Computed values

## CO$_2$* → CO* + O* on Ir(111)
harmonic transition-state theory on r2SCAN+rVV10//rev-vdW-DF2 results
remark: the same calculation in rev-vdW-DF2 missed its lab check on barriers
log10 of the forward rate constant in s⁻¹ (200 °C): 6.6
log10 of the forward rate constant in s⁻¹ (300 °C): 7.3
log10 of the forward rate constant in s⁻¹ (400 °C): 7.8
log10 of the backward rate constant in s⁻¹ (300 °C, per site at unit coverages): 0.3
log10 of the reaction probability per collision from the gas (300 °C): -4.4

## the reaction cyclo[C(CH3)(O)CHCHCHCH]* → (MeCp)* + O* on Ru(0001)
harmonic transition-state theory on RPBE//rev-vdW-DF2 results
log10 of the forward rate constant in s⁻¹ (200 °C): 9.7
log10 of the forward rate constant in s⁻¹ (300 °C): 10.3
log10 of the forward rate constant in s⁻¹ (400 °C): 10.6
log10 of the backward rate constant in s⁻¹ (300 °C, per site at unit coverages): -1.3

## reaction Rh(hfac)* + H* → Rh* + Hhfac* on Rh(211), Hhfac: hexafluoroacetylacetone (enol), hfac: hexafluoroacetylacetonate
harmonic transition-state theory on rev-vdW-DF2 results
remark: this method missed its lab check on barriers; the saddle is only one stage's, and another may be higher; DFT didn't follow the whole path
log10 of the forward rate constant in s⁻¹ (200 °C, per site at unit coverages): 3.0
log10 of the forward rate constant in s⁻¹ (300 °C, per site at unit coverages): 4.9
log10 of the forward rate constant in s⁻¹ (400 °C, per site at unit coverages): 6.2
log10 of the backward rate constant in s⁻¹ (300 °C, per site at unit coverages): 7.8

## CH$_2$CHCHCH$_2$(a) → CH$_2$CHCHCH(a) + H(a) on TiN(100)-N/Ti
harmonic transition-state theory on r2SCAN+rVV10//rev-vdW-DF2 results
remark: the same calculation in rev-vdW-DF2 missed its lab check on barriers
log10 of the forward rate constant in s⁻¹ (200 °C): -9.1
log10 of the forward rate constant in s⁻¹ (300 °C): -5.1
log10 of the forward rate constant in s⁻¹ (400 °C): -2.3
log10 of the backward rate constant in s⁻¹ (300 °C, per site at unit coverages): 6.3
log10 of the reaction probability per collision from the gas (300 °C): -9.6

## surface reaction CHCN_ads → CH_ads + CN_ads over W(110)
harmonic transition-state theory on rev-vdW-DF2 results
remark: this method missed its lab check on barriers
log10 of the forward rate constant in s⁻¹ (200 °C): 9.8
log10 of the forward rate constant in s⁻¹ (300 °C): 10.4
log10 of the forward rate constant in s⁻¹ (400 °C): 10.8
log10 of the backward rate constant in s⁻¹ (300 °C, per site at unit coverages): -1.1

## dissociation of adsorbed SiH$_2$I$_2$ into SiH$_2$I* and I* on Si-terminated NiSi$_2$(111)
harmonic transition-state theory on optB88-vdW//rev-vdW-DF2 results
remark: the same calculation in rev-vdW-DF2 missed its lab check on barriers
log10 of the forward rate constant in s⁻¹ (200 °C): 10.0
log10 of the forward rate constant in s⁻¹ (300 °C): 10.4
log10 of the forward rate constant in s⁻¹ (400 °C): 10.8
log10 of the backward rate constant in s⁻¹ (300 °C, per site at unit coverages): 1.0
log10 of the reaction probability per collision from the gas (300 °C): -1.1

## the reaction SiCl* + H* → HCl* + Si* on Si-terminated PtSi(011) (axes b < a < c)
harmonic transition-state theory on optB88-vdW//rev-vdW-DF2 results
remark: the same calculation in rev-vdW-DF2 missed its lab check on barriers
log10 of the forward rate constant in s⁻¹ (200 °C, per site at unit coverages): -6.1
log10 of the forward rate constant in s⁻¹ (300 °C, per site at unit coverages): -2.7
log10 of the forward rate constant in s⁻¹ (400 °C, per site at unit coverages): -0.3
log10 of the backward rate constant in s⁻¹ (300 °C, per site at unit coverages): 10.6

## surface reaction AlH(CH3)2(ads) + RuCl2(CO)3(ads) → AlH(CH3)2Cl(ads) + RuCl(CO)3(ads) on Al-terminated RuAl(100)
harmonic transition-state theory on r2SCAN+rVV10//rev-vdW-DF2 results
remark: the same calculation in rev-vdW-DF2 missed its lab check on barriers; close to its periodic image, so may depend on the cell's size; only an estimate, as no saddle converged
log10 of the forward rate constant in s⁻¹ (200 °C, per site at unit coverages): 10.5
log10 of the forward rate constant in s⁻¹ (300 °C, per site at unit coverages): 10.9
log10 of the forward rate constant in s⁻¹ (400 °C, per site at unit coverages): 11.3
log10 of the backward rate constant in s⁻¹ (300 °C, per site at unit coverages): 4.9